Task: estimate the PBEsol result for B20 RhGe (P2_13, cubic) (r2SCAN structure).
Answer: ρ₀λ product (constant mean free path approximation) 59.2 ×10⁻¹⁶ Ω m²

Q: What does transition-state theory on ωB97M-V//PBE0-D3(BJ) give for the gas-phase reaction Co(MeCp)(chd) + NH3 → Co(NH2)(chd) + MeCpH (chd: 1,3-cyclohexadiene) (remark: not checked against measurements; unsure, as CCSD(T) disagrees; spin-contaminated; the products need a change of spin; the barrier from the reactants' complex may be much higher)?
A: The log10 of the effective first-order rate constant in s⁻¹ for 100 Pa of coreactant at 200 °C is -18.1, the log10 of the effective first-order rate constant in s⁻¹ for 100 Pa of coreactant at 300 °C is -14.4 and the log10 of the effective first-order rate constant in s⁻¹ for 100 Pa of coreactant at 400 °C is -11.7.

Task: estimate the rev-vdW-DF2 result for N in place of one Ru atom 1.3 Å below the Al-terminated RuAl(100) surface (N relaxes off the site) (remark: this method missed its lab check on pure metals).
Answer: energy change on replacing one ruthenium atom with nitrogen drawn from gaseous NH3 less 3/2 H2, the removed atom going to solid ruthenium 0.97 eV and energy change on moving the impurity to this site from an equivalent site 4.3 Å below the surface -1.82 eV

Task: estimate the transition-state theory on optB88-vdW//r2SCAN+rVV10 (no better than guessing on published processes) result for the initial uptake of (2,4-dimethylpentadienyl)(ethylcyclopentadienyl)ruthenium after the inhibitor pyridine (100 Pa; a layer with a one-molecule gap in each cell wherever it stays) on bare TiN(100) vs. amorphous SiO2 (4.1 OH nm⁻²) (precursor at 10 Pa) (remark: r2SCAN+rVV10 missed its lab check on sticking probabilities; first steps on ideal surfaces, not a film's selectivity; one patch of a glass that a learned potential made; the slab has a lower form; this approach missed its lab check on selectivity; uptake on SiO2 is rough; uptake on TiN(100) may be too low).
Answer: log10 of the uptake rate ratio, TiN(100) versus SiO2, 250 °C -52.7 and log10 of the uptake rate ratio, TiN(100) versus SiO2, 350 °C -45.2

Q: What does PBE0-D3(BJ)/SMD//B3LYP-D4 with no outer waters give for the aqueous conversion of [HfF4(H2O)2] (octahedral, singlet) to [HfF4(H2O)3] (capped trigonal prismatic, singlet) (balanced by liquid water) (remark: not checked against measurements)?
A: The standard Gibbs energy difference (products − reactants) at 25 °C is 21.5 kJ mol⁻¹.

Q: What does HISS give for gold substituting for hafnium in monoclinic HfO2 (net spin 0 μB at charge -3 and 1 μB at charge -4) (remark: it has rearranged away from the named sites; one charge is never the lowest (negative U); this method missed its lab check)?
A: The (3−/4−) CTL above the VBM is 6.28 eV and the (3−/4−) CTL below the CBM is 0.30 eV.

Task: estimate the B2GP-PLYP-D3(BJ)//ωB97X-D3(BJ) result for the gas-phase dissociative electron attachment e⁻ + Sc(MeCp)2 → Sc(MeCp)⁻ + MeCp (remark: not checked against measurements).
Answer: 0 K thermochemical threshold energy 3.99 eV

Task: estimate the r2SCAN-D4/SMD//B3LYP-D4 with no outer waters result for the aqueous conversion of [Ca(C6H5O7)(H2O)5]⁻ (dodecahedral, singlet, ligand bound by 1 alcohol OH and 2 carboxyl O, protonated at coordinated alcohol O) to [Ca(C6H5O7)(H2O)3]⁻ (octahedral, singlet, ligand bound by 1 alcohol OH and 2 carboxyl O, protonated at coordinated alcohol O) (balanced by liquid water; ligand, in any protonation state: citrate) (remark: not checked against measurements).
Answer: standard Gibbs energy difference (products − reactants) at 25 °C 7.9 kJ mol⁻¹

Task: estimate the PW6B95-D3(BJ)//ωB97X-D3(BJ) result for SiH2Cl2 + Al(C2H5)3 → SiHCl2CH2CH3 + AlH(C2H5)2 (gas-phase ligand exchange) (remark: not checked against measurements).
Answer: Δ_rH(298 K) -23.6 kJ mol⁻¹

Q: What does r2SCAN+rVV10//rev-vdW-DF2 give for Zr2P (Cmmm, orthorhombic) (remark: not checked against measurements)?
A: The ΔG_f at T = 200 °C (harmonic, reference states: solid Zr, black P) is -1.193 eV/atom, the ΔG_f at T = 300 °C (harmonic, reference states: solid Zr, black P) is -1.188 eV/atom and the ΔG_f at T = 400 °C (harmonic, reference states: solid Zr, black P) is -1.182 eV/atom.

Q: What does r2SCAN give for an O atom (bonded to 2 In, 1 Ga and 1 Zn; 3.05 Å from the defect) at an O vacancy (charge +2; the missing O was bonded to 2 In and 1 Zn; nearest metals In at 2.2 Å, Ga at 2.4 Å, Zn at 2.7 Å, Ga at 3.0 Å and In at 3.0 Å) in InGaZnO4 in the amorphous state (remark: not checked against measurements; a learned potential made the glass; without the cell's charged background, about 0.2 eV higher per unit of positive charge; with the core hole its sign may differ)?
A: The initial-state chemical shift of the O 1s binding energy from its mean in the defect-free film is 0.06 eV and the initial-state ΔBE(O 1s) vs. the same atom without the defect is -0.11 eV.

Q: What does RPBE//rev-vdW-DF2 give for HCl on Si-terminated tetragonal MoSi2(112) with 9.7 preadsorbed N atoms per nm² (1.24 nm² cell) (remark: the same calculation in rev-vdW-DF2 missed its lab check on clean surfaces; the surface itself rearranges; an adsorbed state may be short-lived; only a state on top of the layer, and a chemisorbed one may have been missed; the layer has a lower arrangement that the search missed; may include a further rebuilding of the surface)?
A: The E_ads (negative if bound) is 0.02 eV.

Task: estimate the ωB97M-V//ωB97X-D3(BJ) result for gaseous GeH(OH)2 (name: hydridodihydroxogermanium) (remark: not checked against measurements).
Answer: IE_v 8.61 eV, adiabatic IE 7.44 eV, electron affinity at the fixed neutral geometry 1.11 eV, electron affinity (adiabatic) 1.95 eV and anion vertical detachment energy 2.60 eV

Task: estimate the RPBE//rev-vdW-DF2 result for the splitting of surface-bound SiHCl3 into adsorbed SiCl3 and one hydrogen adatom on the silicon-terminated (111) face of C54-structure TiSi2 precovered with 8.8 extra silicon atoms per square nanometer (1.36 nm² cell) (remark: the clean surface's value is doubtful; it binds differently on the clean surface).
Answer: change in transition-state energy from the clean surface, with both energies relative to the gas 0.96 eV

Task: estimate the RPBE + dilute-defect thermodynamics with r2SCAN vibrations result for Si vacancy in TaSi2 (P6222) (remark: the same calculation in r2SCAN missed its lab check on diffusion in compounds).
Answer: log10 of the equilibrium defect site fraction (per lattice site) at 400 °C, on-stoichiometry -12.8, log10 of the equilibrium defect site fraction (per lattice site) at 400 °C, 0.2 at.% Si excess -18.1 and log10 of the equilibrium defect site fraction (per lattice site) at 400 °C, 0.2 at.% Ta excess -6.6

Q: What does RPBE//rev-vdW-DF2 give for the surface reaction CH3N(CH2)CH3_ads → CH3N(CH)CH3_ads + H_ads on NiAl(110), Al/Ni termination?
A: The activation energy from the adsorbed reactant is 0.85 eV.

Task: estimate the HISS result for interstitial O in amorphous In-Ga-Zn-O with an In:Ga:Zn atomic ratio of 3:1:1 (at a site where it rests at charge 0 as a peroxide ion, with O bonded to In at 2.19 Å, In at 2.24 Å, and O bonded to Zn at 2.05 Å, In at 2.21 Å, In at 2.22 Å) (remark: a learned potential made the glass; not checked against measurements, and a related check on crystals missed; a single hole may be bound too weakly; one site in one model).
Answer: effective electron correlation energy (U) -0.73 eV

Task: estimate the r2SCAN result for a recoiling Ge atom in Ge (Fd-3m, cubic) (bonded to 4 Ge, 144-atom cell at 0 K, kicked along [-1 -0.48 0.9], 16° from pointing at a bonded neighbour, on a line that passes 0.7 Å from the Ge atom 2.4 Å ahead, one trajectory after a recoil of 13.1 eV) (remark: not checked against measurements).
Answer: highest potential energy of any trajectory frame, referenced to the ideal crystal 11.43 eV

Task: estimate the harmonic transition-state theory on RPBE//rev-vdW-DF2 result for the surface reaction AlBrCl_ads → AlCl_ads + Br_ads on Al3Sc(111), Al/Sc termination.
Answer: log₁₀ of the forward rate constant k_f (s⁻¹) at 200 °C 11.5, log₁₀ of the forward rate constant k_f (s⁻¹) at 300 °C 11.7, log₁₀ of the forward rate constant k_f (s⁻¹) at 400 °C 11.8 and log10 of the site-normalized backward rate constant in s⁻¹ at unit coverages, 300 °C 10.1

Q: What does ωB97M-V//ωB97X-D3(BJ) give for the gas-phase dissociation SnPhCl3⁺ → SnPhCl2 + Cl⁺ (remark: not checked against measurements)?
A: The energy of dissociation at 0 K is 7.30 eV.

Task: estimate the B2GP-PLYP-D3(BJ)//ωB97X-D3(BJ) result for gaseous ZnMe(SiMe3) (name: methyl(trimethylsilyl)zinc) (remark: not checked against measurements).
Answer: IE_v 8.19 eV and adiabatic IE 7.63 eV

Task: estimate the rev-vdW-DF2 result for the reaction AlH(N(CH3)3)* → Al(N(CH3)3)* + H* on Ru(0001).
Answer: breaking Al-H bond distance at the TS 2.52 Å, magnitude of the imaginary vibrational wavenumber at the saddle point, slab kept rigid 434 cm-1, net adsorbate charge at the transition state from Bader analysis 1.39 e and E_ZPE(TS) − E_ZPE(IS) -0.06 eV

Q: What does HSE06 give for Pd adatom on a freestanding 2H-WSe2 monolayer (remark: such values missed their lab check)?
A: The (+/0) CTL above the VBM is -0.29 eV, the (+/0) CTL below the CBM is 2.37 eV and the (+1/0) charge transition level relative to the vacuum level is -5.77 eV.

Task: estimate the r2SCAN-D4//PBE0-D3(BJ) result for the gas-phase reaction Ru(OAc)2 → Ru(OAc) + OAc (remark: not checked against measurements).
Answer: bond strength as the dissociation enthalpy at T = 298 K 441.6 kJ mol⁻¹

Q: What does r2SCAN give for monoclinic (P21/c) ZrO2 with Sc on 6.25% of the cation sites, compensating vacancies on 1.56% of the O sites and uncompensated vacancies on 1.56% of the O sites (stress-free, one quasi-random Zr30Sc2O62 cell) (remark: not checked against measurements)?
A: The mean static relative permittivity at constant strain is 19.8, the ε_∞ (mean) is 4.97, the lowest principal static dielectric constant at constant strain is 16.7, the intermediate principal component of the static permittivity tensor (clamped) is 20.6 and the greatest principal value of the static relative permittivity tensor at zero strain change is 22.0.

Q: What does RPBE-D3//r2SCAN+rVV10 give for H2O adsorbed on β-Si3N4(0001) bearing 6.0 Si–H bonds and 6.0 NH groups per nm² (coverage 0.67 per nm², intact) (remark: not checked against measurements)?
A: The adsorption energy E_ads (negative = exothermic) is -0.35 eV.

Task: estimate the RPBE result for O impurity atom in an interstitial site of the asymmetric 33.6° Σ33 (-2 -13 5)/(-3 -3 2) GB in bcc Mo (site ranked 2 of 90 from the most stable by a learned potential, 0.72 solute atoms per nm²) (remark: not checked against measurements).
Answer: segregation energy vs. lowest-energy bulk site in Mo (E_seg < 0: bound) -2.43 eV

Q: What does r2SCAN give for a Zn atom (bonded to 4 O; 3.26 Å from the defect) at interstitial H (charge -1; as H on metal; nearest metals In at 1.8 Å, In at 1.9 Å, Zn at 2.2 Å, Zn at 2.9 Å and Zn at 3.2 Å) in amorphous In-Ga-Zn oxide (In:Ga:Zn = 1:1:2) (remark: not checked against measurements; a learned potential made the glass; usually not the lowest form at this charge; includes a lasting rearrangement of the glass; without the cell's charged background, about 0.2 eV higher per unit of positive charge; with the core hole its sign may differ)?
A: The initial-state chemical shift of the Zn 1s binding energy from its mean in the defect-free film is -0.16 eV and the initial-state ΔBE(Zn 1s) vs. the same atom without the defect is -0.36 eV.

Task: estimate the PBEsol on r2SCAN+rVV10 geometries result for a short-circuited NbN(111)/Ga0.67Sc0.33N(0001)/NbN(111) capacitor with a wurtzite film and N-terminated electrodes (8 cation planes thick, ordered alloy with zigzag chains of the rarer cation, rock-salt NbN strained to fit the film, abrupt single-domain model) (remark: the same calculation in HSE06 missed its lab check; the electrode is strained by up to 6.2%; an electrode reconstructed).
Answer: electron barrier height for polarization directed away from the interface 1.73 eV, Schottky barrier for electrons Φ_Bn (P toward the contact) 1.23 eV, hole barrier height for polarization directed away from the interface 1.29 eV and p-type Schottky barrier with polarisation pointing towards the interface 1.79 eV

Q: What does LC-ωPBE-D3(BJ)/SMD//B3LYP-D4 with no outer waters give for the reaction of [TaO(OH)3(H2O)2] with C4H6O6 in water to give [Ta(C4H4O6)(OH)3(H2O)] and 2 H2O (ligand, in any protonation state: L-tartrate) (remark: not checked against measurements, and ωB97M-V/SMD's mean absolute error on binding constants is 8.1 log units)?
A: The log K at 25 °C is 13.6.

Task: estimate the B2GP-PLYP-D3(BJ)//ωB97X-D3(BJ) result for gas-phase formation of the bare Pd⁺ ion via e⁻ + Pd(OAc) → Pd⁺ + OAc + 2e⁻ (remark: not checked against measurements).
Answer: 0 K thermochemical threshold energy 11.10 eV

Task: estimate the ωB97M-V//ωB97X-D3(BJ) result for the process e⁻ + MnBr(CO)4 → MnBr(CO)3⁻ + CO (DEA, gas phase) (remark: not checked against measurements; the double hybrid and the other functionals disagree).
Answer: 0 K thermochemical threshold energy -1.00 eV